DFT results

Ni3Si [Pm-3m] was studied in r2SCAN, where its spin polarisation of the current, negative for the minority spin equals 0.00 %, its lowest plasma frequency of any direction equals 1.96 eV, its highest plasma frequency of any direction equals 1.96 eV, its resistivity times mean free path equals 24.1 10⁻¹⁶ Ω m², its resistivity times mean free path, along the best axis equals 24.1 10⁻¹⁶ Ω m² and its resistivity times mean free path, along the worst axis equals 24.1 10⁻¹⁶ Ω m².

Within r2SCAN, Ni3Ir2 [I4/mmm] is found to have a spin polarisation of the current, negative for the minority spin of 0.00 %, a lowest plasma frequency of any direction of 5.29 eV, a highest plasma frequency of any direction of 6.42 eV, a resistivity times mean free path of 5.9 10⁻¹⁶ Ω m², a resistivity times mean free path, along the best axis of 5.3 10⁻¹⁶ Ω m² and a resistivity times mean free path, along the worst axis of 7.5 10⁻¹⁶ Ω m².

Ni4Cu3Al [I4/mmm] was studied in r2SCAN, where its spin polarisation of the current, negative for the minority spin equals 0.00 %, its lowest plasma frequency of any direction equals 4.39 eV, its highest plasma frequency of any direction equals 4.50 eV, its resistivity times mean free path equals 11.2 10⁻¹⁶ Ω m², its resistivity times mean free path, along the best axis equals 10.9 10⁻¹⁶ Ω m² and its resistivity times mean free path, along the worst axis equals 11.8 10⁻¹⁶ Ω m².

ErNi3Al9 [R32] was studied in r2SCAN, where its spin polarisation of the current, negative for the minority spin equals 0.00 %, its lowest plasma frequency of any direction equals 3.07 eV, its highest plasma frequency of any direction equals 3.48 eV, its resistivity times mean free path equals 29.2 10⁻¹⁶ Ω m², its resistivity times mean free path, along the best axis equals 27.3 10⁻¹⁶ Ω m² and its resistivity times mean free path, along the worst axis equals 34.3 10⁻¹⁶ Ω m².

Within r2SCAN, Cu15Al4Ge [P4/mmm] is found to have a spin polarisation of the current, negative for the minority spin of 0.00 %, a lowest plasma frequency of any direction of 6.90 eV, a highest plasma frequency of any direction of 7.76 eV, a resistivity times mean free path of 8.8 10⁻¹⁶ Ω m², a resistivity times mean free path, along the best axis of 8.2 10⁻¹⁶ Ω m² and a resistivity times mean free path, along the worst axis of 10.1 10⁻¹⁶ Ω m².